Calculated properties

With Boltzmann equation in PET-MAD, on a structure that the potential relaxed and DFT didn't, we obtain for CdGa6Te10 (R32) (temperature: 300) a proportion of lattice thermal conductivity due to interband phonon tunnelling at room temperature (Boltzmann transport, machine-learned interatomic potential) of 9.72 %, a four-phonon scattering rate normalized to the total rate for heat-carrying phonons at room temperature (BTE with MLP force constants) of 13.2 %, a phonon MFP at 50% of cumulative κ_L at room temperature from the Boltzmann transport equation with an MLIP of 84.2 nm, a phonon thermal conductivity along a at room temperature from the BTE with MLIP force constants of 0.73 W m-1 K-1, a κ_ph,b (300 K, MLIP + BTE) of 0.73 W m-1 K-1 and a c-axis κ_lat at room temperature from Boltzmann transport with a machine-learned force field of 1.12 W m-1 K-1. With Boltzmann equation in PET-MAD, on a structure that the potential relaxed and DFT didn't, we obtain for CsBeP (Pnma, no. 62) (temperature: 300) a proportion of lattice thermal conductivity due to interband phonon tunnelling at room temperature (Boltzmann transport, machine-learned interatomic potential) of 2.00 %, a four-phonon scattering rate normalized to the total rate for heat-carrying phonons at room temperature (BTE with MLP force constants) of 16.0 %, a phonon MFP at 50% of cumulative κ_L at room temperature from the Boltzmann transport equation with an MLIP of 9.4 nm, a phonon thermal conductivity along a at room temperature from the BTE with MLIP force constants of 0.65 W m-1 K-1, a κ_ph,b (300 K, MLIP + BTE) of 10.02 W m-1 K-1 and a c-axis κ_lat at room temperature from Boltzmann transport with a machine-learned force field of 0.68 W m-1 K-1.